Computed values

We ran optB88-vdW//rev-vdW-DF2 on the reaction N2H4* → NH2NH* + H* on Mo(110) precovered with 2.9 (CH3)3CN per nm² (1.75 nm² cell) (remark: the same calculation in rev-vdW-DF2 missed its lab check on clean surfaces' barriers; the clean surface's cell may differ in width) and found that its transition-state destabilization relative to the clean surface, both energies referenced to the gas (positive = less stable) is 0.47 eV. We ran r2SCAN+rVV10//rev-vdW-DF2 on the reaction Sc(Me-amd)Cp2* → ScCp2* + Me-amd* on Al/Sc-terminated Al3Sc(111) precovered with 6.9 CH3 per nm² (2.03 nm² cell, Me-amd: N,N'-dimethylacetamidinate) (remark: the same calculation in rev-vdW-DF2 missed its lab check on clean surfaces' barriers; the layer rearranges into a higher form than its reference, and a lower one may exist; DFT didn't follow the whole path; it binds differently on the clean surface; the clean surface's value is doubtful) and found that its transition-state destabilization relative to the clean surface, both energies referenced to the gas (positive = less stable) is 3.03 eV. We ran RPBE//rev-vdW-DF2 on the reaction CH3CH2OH* → CH2CH2OH* + H* on Ru(0001) precovered with 2.9 tmm per nm² (1.02 nm² cell, tmm: trimethylenemethane) (remark: it binds differently on the clean surface) and found that its transition-state destabilization relative to the clean surface, both energies referenced to the gas (positive = less stable) is 2.02 eV. We ran rev-vdW-DF2 on the reaction Rh(acac)(cod)* → Rh(CH3C(O)CHC(CH2)O)(cod)* + H* on Rh(111) precovered with 4.5 C2H5 per nm² (1.57 nm² cell, acac: acetylacetonate, cod: 1,5-cyclooctadiene) (remark: this method missed its lab check on clean surfaces' barriers; it binds differently on the clean surface) and found that its transition-state destabilization relative to the clean surface, both energies referenced to the gas (positive = less stable) is 2.43 eV. We ran rev-vdW-DF2 on the step RhCl3* → RhCl2* + Cl* on Cl-precovered RhAl(110) (Al/Rh termination, 5.9 Cl nm⁻²) (1.01 nm² cell) (remark: this method missed its lab check on clean surfaces' barriers; the saddle has no imaginary mode on a rigid slab) and found that its transition-state destabilization relative to the clean surface, both energies referenced to the gas (positive = less stable) is 1.43 eV. When the reaction Rh(CH2CHCH2)(CO)2* → Rh(CH2CHCH2)(CO)* + CO* on Si-terminated MnP-type RhSi(011) (axes b < a < c) precovered with 7.6 I per nm² (1.58 nm² cell) is calculated with RPBE//rev-vdW-DF2 (remark: it binds differently on the clean surface; the clean surface's value is doubtful), the transition-state destabilization relative to the clean surface, both energies referenced to the gas (positive = less stable) is 2.15 eV. When the reaction Ir(EtCp)(chd)* → Ir(cyclo[CH2CHCHCHCHCH])(EtCp)* + H* on Ir(211) precovered with 7.7 NH per nm² (1.82 nm² cell, chd: 1,3-cyclohexadiene) is calculated with RPBE//rev-vdW-DF2 (remark: it binds differently on the clean surface; the clean surface's value is doubtful), the transition-state destabilization relative to the clean surface, both energies referenced to the gas (positive = less stable) is 4.64 eV. We ran rev-vdW-DF2 on the reaction IrCl3* + Si* → IrCl2* + SiCl* on Si-terminated IrSi(011) (axes b < a < c) precovered with 7.6 Si per nm² (1.57 nm² cell) (remark: this method missed its lab check on clean surfaces' barriers; the surface itself rearranges; the clean surface was searched harder than the layer; the clean surface's value is doubtful) and found that its transition-state destabilization relative to the clean surface, both energies referenced to the gas (positive = less stable) is -0.75 eV. When the reaction Co(EtCp)2* → Co(cyclo[C(CHCH3)CHCHCHCH])(EtCp)* + H* on Si-terminated CoSi2(111) precovered with 6.1 Co per nm² (1.49 nm² cell) is calculated with RPBE//rev-vdW-DF2 (remark: it binds differently on the clean surface), the transition-state destabilization relative to the clean surface, both energies referenced to the gas (positive = less stable) is -0.64 eV. When the reaction Al(CH3CH(CH2)CH3)3* → Al(CH3CH(CH2)CH3)2* + CH3CH(CH2)CH3* on Al-terminated RuAl(100) precovered with 1.9 tmm per nm² (1.61 nm² cell, tmm: trimethylenemethane) is calculated with rev-vdW-DF2 (remark: this method missed its lab check on clean surfaces' barriers; the clean surface was searched harder than the layer; it binds differently on the clean surface), the transition-state destabilization relative to the clean surface, both energies referenced to the gas (positive = less stable) is 0.84 eV. We ran rev-vdW-DF2 on the surface step SiH3CH3* → CH3* + SiH3* on NiSi(111), nickel/silicon-terminated, precovered by 0.6 iPr-dad per nm² (1.54 nm² cell, iPr-dad: 1,4-diisopropyl-1,4-diazabutadiene) (remark: this method missed its lab check on clean surfaces' barriers; a lower path, on which other bonds change too, may exist; the clean surface was searched harder than the layer; the clean surface's cell may differ in width; it binds differently on the clean surface) and found that its transition-state destabilization relative to the clean surface, both energies referenced to the gas (positive = less stable) is 0.40 eV. When the reaction MoH2Cp2* → MoHCp2* + H* on Si-terminated tetragonal MoSi2(112) precovered with 3.0 (Cp) per nm² (1.65 nm² cell) is calculated with RPBE//rev-vdW-DF2 (remark: the search may have missed a lower arrangement of the layer; it binds differently on the clean surface), the transition-state destabilization relative to the clean surface, both energies referenced to the gas (positive = less stable) is 1.77 eV.